First-principles data

Within r2SCAN meta-GGA, CaRu on amorphous ZrO2 (remark: a learned potential made the glass; this method failed a lab check: effective work function on HfO₂) is found to have an effective work function of 3.59 eV.
Within r2SCAN+rVV10 with HSE06 band edges, R-3m SrZrN2(10-14) on R-3m CaCN2(11-20) is found to have a valence offset (film less substrate) of 1.31 eV and a conduction offset (film less substrate) of -2.39 eV.
Within r2SCAN+rVV10, GeI2 on MoSe2 is found to have a binding energy of 13.0 meV/Å², a spacing of 3.66 Å and an interface dipole of -0.0635 eV.
P4/mmm MnPt(110) on Ibam Na3AgO2(001) was studied in r2SCAN+rVV10, where its shortest distance across equals 1.99 Å and its interface dipole equals 3.23 eV.
Within r2SCAN+rVV10 with HSE06 band edges, Imm2 Cu2GeTe3(010) on P63/m Ba4Ta2O9(10-10) (remark: this method failed a lab check: a barrier's change between two metals on one substrate) is found to have an electron barrier of 3.61 eV and a hole barrier of 1.99 eV.
Within r2SCAN+rVV10 with HSE06 band edges, 1L-InOBr/1L-Cu₂WS₄ (remark: this method failed a lab check: barrier for holes) is found to have a hole barrier from the lower sheet into the upper of 1.60 eV.
P2/c MgWO₄ (010) on a Fm3̄m YN (100) substrate was studied in r2SCAN+rVV10, where its work of separation equals 1.14 J/m², its shortest distance across equals 2.32 Å and its interface dipole equals 0.545 eV.
the Cmce LaOS (110)/P4₂/nmc HfO₂ (101) heterojunction was studied in r2SCAN+rVV10 with HSE06 band edges, where its valence offset (film less substrate) equals 3.78 eV and its conduction offset (film less substrate) equals -0.0114 eV.
the Al₂O₃ (0001) (corundum structure)/Rh (001) interface was studied in r2SCAN+rVV10 (remark: this method failed a lab check: a work of adhesion's change between two substrates), where its work of separation equals 1.41 J/m², its work of adhesion (at most twice the metal's surface energy) equals 1.41 J/m² and its contact angle equals 123 degrees.
Pnma NiSi (011) on a P3̄m1 CaZn₂As₂ (101̄1) substrate was studied in r2SCAN+rVV10, where its shortest distance across equals 2.38 Å and its interface dipole equals 1.14 eV.
1L-PbFI/1L-WSe₂ was studied in r2SCAN+rVV10 with HSE06 band edges, where its electron barrier from the lower sheet into the upper equals -0.666 eV.
Within r2SCAN+rVV10 with HSE06 band edges, the C2/c Ta₂O₅ (100)/Pnma YScO₃ (110) heterojunction is found to have a valence offset (film less substrate) of -0.849 eV and a conduction offset (film less substrate) of -2.47 eV.